Computed values

| Compound | System | Method | Remark | Result |
|---|---|---|---|---|
| *CH3NC(CH3)NCH + *O → *CH3NC(CH3)NC + *OH on Ir(111) | - | harmonic transition-state theory on RPBE//rev-vdW-DF2 | - | log10 k_fwd (s⁻¹ per site, unit coverages) at 200 °C 0.0; log10 k_fwd (s⁻¹ per site, unit coverages) at 300 °C 2.4; log10 k_fwd (s⁻¹ per site, unit coverages) at 400 °C 4.0; log₁₀(k_−1/s⁻¹), reverse step, per site with θ = 1 for each reacting adsorbate, T = 300 °C 1.2 |
| surface reaction Si3H8_ads + Cl_ads → SiH3SiH2SiH2_ads + HCl_ads on Si-terminated CoSi2(111) | - | harmonic transition-state theory on optB88-vdW//rev-vdW-DF2 | the same calculation in rev-vdW-DF2 missed its lab check on barriers; an adsorbed state has a lower form, perhaps behind a barrier; a lower path, on which other bonds change too, may exist; a lower minimum lies just before the saddle; DFT didn't follow the whole path | log10 k_fwd (s⁻¹ per site, unit coverages) at 200 °C 1.5; log10 k_fwd (s⁻¹ per site, unit coverages) at 300 °C 3.4; log10 k_fwd (s⁻¹ per site, unit coverages) at 400 °C 4.7 |
| surface reaction AlH3Cl* + TiCl3* → TiHCl3* + AlH2Cl* on the Al-terminated γ-TiAl(110) surface | - | harmonic transition-state theory on rev-vdW-DF2 | this method missed its lab check on barriers; a bond is so stretched that an adsorbate may be little more than its pieces | log10 k_fwd (s⁻¹ per site, unit coverages) at 200 °C 11.7; log10 k_fwd (s⁻¹ per site, unit coverages) at 300 °C 11.9; log10 k_fwd (s⁻¹ per site, unit coverages) at 400 °C 12.0; log₁₀(k_−1/s⁻¹), reverse step, per site with θ = 1 for each reacting adsorbate, T = 300 °C 10.3 |
| the reaction MoH* → Mo* + H* on Si-terminated Mo5Si3(110) | - | harmonic transition-state theory on RPBE//rev-vdW-DF2 | the saddle has no imaginary mode on a rigid slab; DFT didn't follow the whole path | log10 of the rate constant of the forward reaction in s⁻¹ at 200 °C 12.4; log10 of the rate constant of the forward reaction in s⁻¹ at 300 °C 12.5; log10 of the rate constant of the forward reaction in s⁻¹ at 400 °C 12.7 |
| Ru(c-CCHCHCHCH)* → Ru* + c-CCHCHCHCH* on Ru(10-11) | - | harmonic transition-state theory on RPBE//rev-vdW-DF2 | - | log10 of the rate constant of the forward reaction in s⁻¹ at 200 °C 6.4; log10 of the rate constant of the forward reaction in s⁻¹ at 300 °C 7.6; log10 of the rate constant of the forward reaction in s⁻¹ at 400 °C 8.4; log₁₀(k_−1/s⁻¹), reverse step, per site with θ = 1 for each reacting adsorbate, T = 300 °C 7.5 |
| the reaction Ti(CH3CH(CH3)O)(CH3C(CH3)O)* → Ti(CH3CH(CH3)O)* + CH3C(CH3)O* on Si/Ti-terminated C54-TiSi2(131) (axes a < b < c) | - | harmonic transition-state theory on RPBE//rev-vdW-DF2 | the saddle has no imaginary mode on a rigid slab; the barrier may be too low, as DFT didn't follow the whole path | log10 of the rate constant of the forward reaction in s⁻¹ at 200 °C -5.0; log10 of the rate constant of the forward reaction in s⁻¹ at 300 °C -1.7; log10 of the rate constant of the forward reaction in s⁻¹ at 400 °C 0.7; log₁₀(k_−1/s⁻¹), reverse step, per site with θ = 1 for each reacting adsorbate, T = 300 °C 8.0 |
| the reaction SiFI2* → SiI2* + F* on Ni-terminated δ-Ni2Si(100) (axes b < a < c) | - | harmonic transition-state theory on rev-vdW-DF2 | this method missed its lab check on barriers | log10 of the rate constant of the forward reaction in s⁻¹ at 200 °C -3.2; log10 of the rate constant of the forward reaction in s⁻¹ at 300 °C -0.4; log10 of the rate constant of the forward reaction in s⁻¹ at 400 °C 1.6 |
| surface reaction C2H5_ads → C2H4_ads + H_ads on single-crystal Mo(111) | - | harmonic transition-state theory on optB88-vdW//rev-vdW-DF2 | the same calculation in rev-vdW-DF2 missed its lab check on barriers | log10 of the rate constant of the forward reaction in s⁻¹ at 200 °C 8.3; log10 of the rate constant of the forward reaction in s⁻¹ at 300 °C 9.1; log10 of the rate constant of the forward reaction in s⁻¹ at 400 °C 9.7; log₁₀(k_−1/s⁻¹), reverse step, per site with θ = 1 for each reacting adsorbate, T = 300 °C 5.5 |
| reaction Al(C2H5)(acac)* → Al(acac)* + C2H5* on Al-terminated θ-CuAl2(001) | acac: acetylacetonate | harmonic transition-state theory on rev-vdW-DF2 | this method missed its lab check on barriers | log10 of the rate constant of the forward reaction in s⁻¹ at 200 °C 0.8; log10 of the rate constant of the forward reaction in s⁻¹ at 300 °C 2.9; log10 of the rate constant of the forward reaction in s⁻¹ at 400 °C 4.4 |
| breakdown of RhH(PF3)4 already adsorbed on Al/Rh-terminated RhAl(110) into RhH(PF3)3* and PF3* | - | harmonic transition-state theory on RPBE//rev-vdW-DF2 | the reactant is unbound in this method, so this means little | log10 of the rate constant of the forward reaction in s⁻¹ at 200 °C 0.6; log10 of the rate constant of the forward reaction in s⁻¹ at 300 °C 2.8; log10 of the rate constant of the forward reaction in s⁻¹ at 400 °C 4.3 |
| breakdown of Al(C2H5)2 already adsorbed on Al/Ni-terminated NiAl(110) into Al(C2H5)* and C2H5* | - | harmonic transition-state theory on rev-vdW-DF2 | this method missed its lab check on barriers; the saddle has no imaginary mode on a rigid slab | log10 of the rate constant of the forward reaction in s⁻¹ at 200 °C 7.0; log10 of the rate constant of the forward reaction in s⁻¹ at 300 °C 7.8; log10 of the rate constant of the forward reaction in s⁻¹ at 400 °C 8.3; log₁₀(k_−1/s⁻¹), reverse step, per site with θ = 1 for each reacting adsorbate, T = 300 °C 10.8 |
| reaction Ti(CH3CH(CH3)O)2(NH2)* → Ti(CH3CH(CH3)O)2(NH)* + H* on N/Ti-terminated TiN(100) | - | harmonic transition-state theory on r²SCAN+rVV10//rev-vdW-DF2 | the same calculation in rev-vdW-DF2 missed its lab check on barriers | log10 of the rate constant of the forward reaction in s⁻¹ at 200 °C 4.1; log10 of the rate constant of the forward reaction in s⁻¹ at 300 °C 5.7; log10 of the rate constant of the forward reaction in s⁻¹ at 400 °C 6.8; log₁₀(k_−1/s⁻¹), reverse step, per site with θ = 1 for each reacting adsorbate, T = 300 °C 7.3 |
| surface reaction CHC(O)CH2O_ads → CH2C(CH)O_ads + O_ads on single-crystal Cu(111) | - | harmonic transition-state theory on optB88-vdW//rev-vdW-DF2 | the same calculation in rev-vdW-DF2 missed its lab check on barriers | log10 of the rate constant of the forward reaction in s⁻¹ at 200 °C 2.7; log10 of the rate constant of the forward reaction in s⁻¹ at 300 °C 4.6; log10 of the rate constant of the forward reaction in s⁻¹ at 400 °C 5.9; log₁₀(k_−1/s⁻¹), reverse step, per site with θ = 1 for each reacting adsorbate, T = 300 °C 8.6 |
| dissociation of adsorbed Al(C2H5)F into adsorbed AlF and C2H5 on the Al-terminated Al3Ta(110) surface | - | harmonic transition-state theory on rev-vdW-DF2 | this method missed its lab check on barriers; the saddle has no imaginary mode on a rigid slab; the saddle is mainly another motion than the bond's breaking | log10 of the rate constant of the forward reaction in s⁻¹ at 200 °C 2.6; log10 of the rate constant of the forward reaction in s⁻¹ at 300 °C 4.4; log10 of the rate constant of the forward reaction in s⁻¹ at 400 °C 5.7; log₁₀(k_−1/s⁻¹), reverse step, per site with θ = 1 for each reacting adsorbate, T = 300 °C 10.0 |
| CH3CH(CH3)NCHCHNC(CH2)CH3(a) → CH3CH(CH3)NCHCHNC(CH)CH3(a) + H(a) on CoAl(110)-Al/Co | - | harmonic transition-state theory on r²SCAN+rVV10//rev-vdW-DF2 | the same calculation in rev-vdW-DF2 missed its lab check on barriers; the program warned about an electronic state; the slab's lower magnetic state isn't used | log10 of the rate constant of the forward reaction in s⁻¹ at 200 °C 11.6; log10 of the rate constant of the forward reaction in s⁻¹ at 300 °C 11.9; log10 of the rate constant of the forward reaction in s⁻¹ at 400 °C 12.1; log₁₀(k_−1/s⁻¹), reverse step, per site with θ = 1 for each reacting adsorbate, T = 300 °C 8.0; log10 of the reactive uptake coefficient per gas-surface collision at T = 300 °C 0.0 |
| the reaction (Cp)* → cyclo[CCHCHCHCH]* + H* on Si-terminated Mo3Si(110) | - | harmonic transition-state theory on optB88-vdW//rev-vdW-DF2 | the same calculation in rev-vdW-DF2 missed its lab check on barriers | log10 of the rate constant of the forward reaction in s⁻¹ at 200 °C 3.2; log10 of the rate constant of the forward reaction in s⁻¹ at 300 °C 4.8; log10 of the rate constant of the forward reaction in s⁻¹ at 400 °C 6.0; log₁₀(k_−1/s⁻¹), reverse step, per site with θ = 1 for each reacting adsorbate, T = 300 °C 5.4 |
| MoSi2(10-11) surface reaction MoOBr3* → MoOBr2* + Br* (hexagonal crystal structure, Si-terminated slab) | - | harmonic transition-state theory on r²SCAN+rVV10//rev-vdW-DF2 | the same calculation in rev-vdW-DF2 missed its lab check on barriers; the surface itself rearranges; no saddle, as the path falls straight to the products | log10 of the rate constant of the forward reaction in s⁻¹ at 200 °C 13.0; log10 of the rate constant of the forward reaction in s⁻¹ at 300 °C 13.1; log10 of the rate constant of the forward reaction in s⁻¹ at 400 °C 13.0; log₁₀(k_−1/s⁻¹), reverse step, per site with θ = 1 for each reacting adsorbate, T = 300 °C 5.3 |
| the reaction SiF* → F* + Si* on Rh(111) | - | harmonic transition-state theory on optB88-vdW//rev-vdW-DF2 | the same calculation in rev-vdW-DF2 missed its lab check on barriers | log10 of the rate constant of the forward reaction in s⁻¹ at 200 °C -7.0; log10 of the rate constant of the forward reaction in s⁻¹ at 300 °C -3.5; log10 of the rate constant of the forward reaction in s⁻¹ at 400 °C -1.1; log₁₀(k_−1/s⁻¹), reverse step, per site with θ = 1 for each reacting adsorbate, T = 300 °C 11.5 |
| reaction cyclo[C(CH2CH3)(SiCl2)CHCHCHCH]* → cyclo[C(CH2CH3)(SiCl)CHCHCHCH]* + Cl* on Si-terminated NiSi2(111) | - | harmonic transition-state theory on rev-vdW-DF2 | this method missed its lab check on barriers | log10 of the rate constant of the forward reaction in s⁻¹ at 200 °C 5.0; log10 of the rate constant of the forward reaction in s⁻¹ at 300 °C 6.3; log10 of the rate constant of the forward reaction in s⁻¹ at 400 °C 7.3; log₁₀(k_−1/s⁻¹), reverse step, per site with θ = 1 for each reacting adsorbate, T = 300 °C 2.8 |
| H atom transfer from adsorbed CH2OH to the Si-terminated TaSi2(10-12) surface, leaving CHOH* | - | harmonic transition-state theory on optB88-vdW//rev-vdW-DF2 | the same calculation in rev-vdW-DF2 missed its lab check on barriers | log10 of the rate constant of the forward reaction in s⁻¹ at 200 °C 2.1; log10 of the rate constant of the forward reaction in s⁻¹ at 300 °C 4.1; log10 of the rate constant of the forward reaction in s⁻¹ at 400 °C 5.5 |
| CCCC* → 2 C2* on Si-terminated NbSi2(10-12) | - | harmonic transition-state theory on RPBE//rev-vdW-DF2 | - | log10 of the rate constant of the forward reaction in s⁻¹ at 200 °C -0.8; log10 of the rate constant of the forward reaction in s⁻¹ at 300 °C 1.8; log10 of the rate constant of the forward reaction in s⁻¹ at 400 °C 3.5; log₁₀(k_−1/s⁻¹), reverse step, per site with θ = 1 for each reacting adsorbate, T = 300 °C 7.9 |
| CH3C(O)CHC(CH2)O(a) → CH3CCHC(CH2)O(a) + O(a) on CoSi(100)-Co/Si | - | harmonic transition-state theory on optB88-vdW//rev-vdW-DF2 | the same calculation in rev-vdW-DF2 missed its lab check on barriers | log10 of the rate constant of the forward reaction in s⁻¹ at 200 °C -1.1; log10 of the rate constant of the forward reaction in s⁻¹ at 300 °C 1.3; log10 of the rate constant of the forward reaction in s⁻¹ at 400 °C 3.1; log₁₀(k_−1/s⁻¹), reverse step, per site with θ = 1 for each reacting adsorbate, T = 300 °C 1.6 |
| reaction Rh(acac)(CO)2* → Rh(CH3C(O)CHC(CH2)O)(CO)2* + H* on Si-terminated MnP-type RhSi(011) (axes b < a < c) | acac: acetylacetonate | harmonic transition-state theory on optB88-vdW//rev-vdW-DF2 | the same calculation in rev-vdW-DF2 missed its lab check on barriers | log10 of the rate constant of the forward reaction in s⁻¹ at 200 °C 10.5; log10 of the rate constant of the forward reaction in s⁻¹ at 300 °C 10.9; log10 of the rate constant of the forward reaction in s⁻¹ at 400 °C 11.2; log₁₀(k_−1/s⁻¹), reverse step, per site with θ = 1 for each reacting adsorbate, T = 300 °C 9.6; log10 of the reactive uptake coefficient per gas-surface collision at T = 300 °C 0.0 |
| the reaction Mo(OH)Cl2* → MoCl2* + OH* on Mo/N-terminated β-Mo2N(001) | - | harmonic transition-state theory on optB88-vdW//rev-vdW-DF2 | the same calculation in rev-vdW-DF2 missed its lab check on barriers | log10 of the rate constant of the forward reaction in s⁻¹ at 200 °C 6.8; log10 of the rate constant of the forward reaction in s⁻¹ at 300 °C 7.9; log10 of the rate constant of the forward reaction in s⁻¹ at 400 °C 8.7; log₁₀(k_−1/s⁻¹), reverse step, per site with θ = 1 for each reacting adsorbate, T = 300 °C 9.7 |
| the reaction BOC(CH3)(CHC(CH3)(O))* → acac* + B* on Ni(111) | acac: acetylacetonate | harmonic transition-state theory on rev-vdW-DF2 | this method missed its lab check on barriers | log10 of the rate constant of the forward reaction in s⁻¹ at 200 °C -5.4; log10 of the rate constant of the forward reaction in s⁻¹ at 300 °C -2.1; log10 of the rate constant of the forward reaction in s⁻¹ at 400 °C 0.2; log₁₀(k_−1/s⁻¹), reverse step, per site with θ = 1 for each reacting adsorbate, T = 300 °C 7.4 |
| reaction step ScBr3* + Al(CH3CH(CH2)CH3)2* → ScBr2* + Al(CH3CH(CH2)CH3)2Br* on Al3Sc(111) with both Al and Sc in the terminating layer | - | harmonic transition-state theory on RPBE//rev-vdW-DF2 | no saddle was found on the path | log10 k_fwd (s⁻¹ per site, unit coverages) at 200 °C 2.6; log10 k_fwd (s⁻¹ per site, unit coverages) at 300 °C 4.6; log10 k_fwd (s⁻¹ per site, unit coverages) at 400 °C 6.0; log₁₀(k_−1/s⁻¹), reverse step, per site with θ = 1 for each reacting adsorbate, T = 300 °C 12.7 |
| surface reaction WOI_ads → WO_ads + I_ads on single-crystal W(110) | - | harmonic transition-state theory on r²SCAN+rVV10//rev-vdW-DF2 | the same calculation in rev-vdW-DF2 missed its lab check on barriers | log10 of the rate constant of the forward reaction in s⁻¹ at 200 °C 9.5; log10 of the rate constant of the forward reaction in s⁻¹ at 300 °C 10.0; log10 of the rate constant of the forward reaction in s⁻¹ at 400 °C 10.4; log₁₀(k_−1/s⁻¹), reverse step, per site with θ = 1 for each reacting adsorbate, T = 300 °C 12.4 |